compound  space group  system  theory  remark  result  measured
cobalt disilicide  P6/mmm, hexagonal  -  revTPSS  doubtful: it includes the strain energy of another functional's geometry  ΔE$_f$ 0.19 eV/atom  CoSi2 (Fm-3m): formation enthalpy = -24.6 kcal/mol, or -0.356 eV/atom (298 K)
VRu3  Pm-3m  -  MACE-MPA-0 (machine-learned potential)  without LO-TO splitting  maximum zone-center phonon frequency (no LO-TO splitting) 146 cm^-1  -
AgZn$_2$GaS$_2$Se$_2$  Cm, monoclinic  -  r²SCAN  -  hole effective mass (harmonic mean over directions) 0.471 m_e  -
Co$_4$AgNi  P$\bar{6}$m2, hexagonal  -  PBEsol+DMFT  -  maximum long-time d-shell magnetic moment in the paramagnetic phase 1.007 μ_B; maximum equal-time d-shell moment 1.683 μ_B; m*/m$_{band}$ 2.532  -
Ti$_2$Ni$_4$SnGa  P4/mmm, tetragonal  -  LDA  -  density of states N(E) averaged over approximately E$_F$ ± 0.2 eV 0.846 states/eV per atom  -
TiAu4  I4/m  -1.5% uniaxial strain along [110]  r²SCAN  -  calculated VBM–CBM gap 0.00 eV  -
CoPt$_2$Ni$_3$  Pmmm, orthorhombic  under 4 GPa pressure  r²SCAN  -  cell length a 2.624 Å; cell length c 7.880 Å; calculated density 14.21 g/cc; ⟨d$_{NN}$⟩ 2.493 Å; average Co-site bond length (12 nearest neighbors) 2.530 Å  -
Cd2MnPN4  Amm2  on the lattice of Zn2MnPN4  HISS  -  total magnetic moment per atom 0.00 μ_B/atom  -
GaAl$_3$BN$_5$  Cm, monoclinic  -  v2-sregTM  -  calculated VBM–CBM gap 3.17 eV  -
C2H10BN  P21/c  at 3 GPa  rVV10  -  electron band mass 0.98 m_e  -
silica  C2/m, monoclinic  -  PBEsol+D3(BJ)  -  hole effective mass (harmonic mean over directions) 1.793 m_e  -
Y$_5$HfN$_6$  C2/m, monoclinic  under 10 GPa pressure  HSE12s  -  volume 13.2 Å^3/atom  -
MoAs2  Cmc21  -2% biaxial strain in the (001) plane  r²SCAN  -  cell length a 3.211 Å; length of lattice vector b 11.53 Å; cell length c 5.403 Å; calculated density 8.161 g/cc; ⟨d$_{NN}$⟩ 2.451 Å; minimum first-shell coordination distance d$_{min}$ of As 2.398 Å  -
CrSiSe3  R-3  -  mBJ  doubtful  electron band mass 0.89 m_e  -
Pb$_8$S$_5$SeTe$_2$  P2/m, monoclinic  under uniaxial strain of +3% in the [001] direction  r²SCAN  -  strain energy 4.099 meV atom⁻¹; uniaxial normal stress (compression negative) 1.569 GPa  -
Sr$_2$PbH$_8$  C2/m, monoclinic  -  HSE  -  calculated VBM–CBM gap 2.00 eV  -
C$_4$H$_{12}$Ag$_2$N$_4$O$_8$Pt  P2$_1$/c, monoclinic  under 1.5 GPa pressure  rVV10  -  electron band mass 1.73 m_e  -
KLiSn$_4$Br$_{10}$  I422, tetragonal  -  GGA-PBEsol  -  calculated VBM–CBM gap 2.18 eV  -
In$_2$HfBr$_2$I$_4$  C2/m, monoclinic  +1.5% (100) biaxial strain  GGA-PBEsol  -  calculated smallest direct gap 1.979 eV  -
SrAg$_2$Se$_2$  C2/c, monoclinic  -  GGA-PBEsol  doubtful: it relaxed to a cell whose proportions differ from the given one's by over 8%  lowest optical-branch frequency at the BZ center (negative for an imaginary mode) -25.99 cm^-1  -
tetragonal barium tungstate  -  strained +2.25% in shear between [001] and [110]  r²SCAN  doubtful  hole effective mass (harmonic mean over directions) 3.056 m_e  -
LuScTa2O8  P2  -  DD-PBE0  -  calculated VBM–CBM gap 6.07 eV  -
HfZr$_2$PdNi$_3$P$_4$  Pm, monoclinic  -  r²SCAN  -  volume 15.1 Å^3/atom  -
RbMgAuTe$_2$  Cmme, orthorhombic  -  vdW-DF3-opt2  -  ΔE$_f$ -0.72 eV/atom  -